Simulation summary

* clean Pt(111), surface Pt atom (bonded to 9 Pt, and to W of the adsorbate; 0.3 Å above the adsorbate-free surface's top heavy atom) beside the adsorbed product of the step WF6 → WF5* + F*, adsorption density 0.94 nm⁻²: r2SCAN+rVV10 (remark: the program warned about the relaxation's electronic state; the product may have lower forms) shortest bond length Pt-Pt 2.79 Å, longest bond length Pt-Pt 2.97 Å, bond length Pt-W (to the adsorbate) 2.46 Å